[r2SCAN ΔSCF on r2SCAN+rVV10 geometries] (-111)-oriented monoclinic HfO₂ after surface hydroxylation (2.3 × 10¹⁴ terminal and 2.3 × 10¹⁴ bridging OH groups/cm²), surface Hf atom (bonded to 6 O and H; 1.6 Å below the adsorbate-free surface's top heavy atom; one of 2 alike) beside intact adsorbed Si2H6, areal coverage of 0.76 per square nanometer (remark: its lab check passed, but had no case like this; its calibration, in a metal, may not carry over; less sure for a transition metal in a compound): core-level Hf 4f7/2 binding energy (from the vacuum level of the adsorbate-free surface, calibrated to one measured line) = 21.34 eV
[r2SCAN on HSE06 geometries] GaN, Ga self-interstitial, charge +2, spin 1/2, about C3v symmetry, nucleus: Ga with 3 N at 1.94 to 1.95 Å and 6 Ga at 2.43 to 2.51 Å, part of the defect and with the most spin (remark: the isotropic part lacks core polarization; in a test radical the isotropic part was over 25% off the all-electron value): isotropic ⁶⁹Ga hyperfine coupling a = 3807 MHz, axial ⁶⁹Ga hyperfine coupling b (A∥ = a + 2b) = 75.0 MHz
[harmonic transition-state theory on r2SCAN+rVV10//rev-vdW-DF2] reaction Ir(Me-amd)(CO)2* + H* → Ir(CO)2* + HMe-amd* on Ir(111), HMe-amd: N,N'-dimethylacetamidine, Me-amd: N,N'-dimethylacetamidinate (remark: the same calculation in rev-vdW-DF2 missed its lab check on barriers; DFT didn't follow the whole path): log10 of the forward rate constant in s⁻¹ (200 °C, per site at unit coverages) = -2.1, log10 of the forward rate constant in s⁻¹ (300 °C, per site at unit coverages) = -0.1, log10 of the forward rate constant in s⁻¹ (400 °C, per site at unit coverages) = 1.3, log10 of the backward rate constant in s⁻¹ (300 °C, per site at unit coverages) = 3.5
[LDA] rutile TiO₂/SnO₂ (001) superlattice, 1 and 1 cation planes in turn, stress-free, space group Cmm2, the ideal rutile cell's axes a ≤ b (remark: not checked against measurements; the cell is polar, so this may be a frozen ferroelectric's response; undoped rutile TiO2 comes out much too soft): ionic polarization from formal charges = 9.2 μC/cm²
[rev-vdW-DF2] adlayer of cod on Si-terminated IrSi(011) (axes b < a < c), 1.57 nm² cell, cod: 1,5-cyclooctadiene (remark: not checked against measurements; a forced packing, past saturation): mean adsorption energy per adsorbate (negative if bound) (4.4 per nm²) = -0.03 eV
[harmonic transition-state theory on r2SCAN+rVV10//rev-vdW-DF2] Al–Br bond cleavage in Al(N(CH₃)₂)Br* to give Al(N(CH₃)₂)* + Br* on Al-terminated γ-TiAl(110) (remark: the same calculation in rev-vdW-DF2 missed its lab check on barriers; the slab's lower magnetic state isn't used): log10 of the forward rate constant in s⁻¹ (200 °C) = 3.6, log10 of the forward rate constant in s⁻¹ (300 °C) = 5.2, log10 of the forward rate constant in s⁻¹ (400 °C) = 6.3, log10 of the backward rate constant in s⁻¹ (300 °C, per site at unit coverages) = 12.6
[optB88-vdW//rev-vdW-DF2] reaction H2* + Cl* → HCl* + H* on Si-terminated TiSi(210) (axes b < c < a) (remark: not checked against measurements): reaction energy (each species adsorbed separately) = 1.22 eV
[RPBE//rev-vdW-DF2] Al(CH₃)₂BrCl* → Al(CH₃)₂Br* + Cl* on the Al-terminated Al₃Ta(110) surface (remark: this method puts whole depositions too far uphill): reaction energy (each species adsorbed separately) = 0.00 eV
[HSE06 on r2SCAN geometries] a-InGaZnO₄, O atom (bonded to 3 In and 1 Zn; 3.43 Å from the defect) at an O vacancy (charge 0; the missing O was bonded to 1 In and 3 Zn; nearest metals In at 1.5 Å, Zn at 2.0 Å, Zn at 2.1 Å, Zn at 2.2 Å and Ga at 3.9 Å) (remark: such values missed their lab check; a learned potential made the glass; the sign means little, as η is near 1): quadrupole coupling C_Q of ¹⁷O = 2.44 MHz
[r2SCAN] amorphous In-Ga oxide (In:Ga = 3:1), O atom (bonded to 3 In and 1 Ga; 2.75 Å from the defect) at an O vacancy (charge 0; the missing O was bonded to 2 In and 1 Ga; nearest metals Ga at 1.6 Å, In at 2.2 Å, In at 2.6 Å, Ga at 3.0 Å and In at 3.6 Å) (remark: such values missed their lab check; a learned potential made the glass; the sign means little, as η is near 1): quadrupole coupling C_Q of ¹⁷O = 2.49 MHz, field-gradient asymmetry η = 0.98
[rev-vdW-DF2] CdCl₂ crystal, layered structure, space group R-3m, 1 formula unit per primitive cell: density = 4.026 g/cm³, lattice constant a = 3.866 Å, lattice constant c = 17.527 Å, lowest optical phonon wavenumber at Γ = 124 cm-1
[r2SCAN+rVV10 on rev-vdW-DF2 geometries] pristine m-WO₃(001), ordered monolayer of the alcohol C12H26O (R-OH → RO* + H*, R = dodecyl, H* on a surface anion) (remark: this kind of calculation missed its lab check; at one density or more, protons moved, so the layer isn't quite the equation's product): packing density with the lowest energy per molecule (out of 1.84 and 3.69) = 3.69 molecules/nm²
[PBEsol] wurtzite AlN with Lu on 16.7% of the cation sites, (0001) film at +2% biaxial strain, one quasi-random Al40Lu8N48 cell (remark: the same calculation in r2SCAN+rVV10 missed its lab check): electromechanical coupling kt² = 20.1 %
[HSE06] monoclinic ZrO2 [P21/c], F on O's site next to N on O's site, in its lowest form at each charge (remark: not checked against measurements): lowest principal value of the elastic dipole (positive if it expands the crystal) (charge 0) = -0.1 eV, middle principal value of the elastic dipole (positive if it expands the crystal) (charge 0) = 1.8 eV, highest principal value of the elastic dipole (positive if it expands the crystal) (charge 0) = 5.1 eV
[r2SCAN] Sn substituting for Al at the Σ5 (310)[001] symmetric tilt grain boundary in θ-CuAl2, one solute atom per 0.91 nm² (remark: not checked against measurements): Rice-Wang change in the work of separation per solute atom (negative if embrittling) (solute at its most stable site on either fracture surface) = -0.90 eV, change in the work of separation per area (solute at its most stable site on either fracture surface) = -0.16 J/m², free-surface segregation energy from a substitutional site in bulk CuAl2 (negative if bound) (solute at its most stable site on either fracture surface) = -1.16 eV
[PBE0-D3(BJ)] gas-phase reaction Te(iPr)2 + H2O → Te(iPr)(OH) + C3H8 (remark: not checked against measurements; the barrier from the reactants' complex may be much higher): activation enthalpy at 298 K (one step, from separated reactants) = 229.6 kJ/mol, activation entropy at 298 K and 1 bar (one step, from separated reactants) = -143 J/(mol K)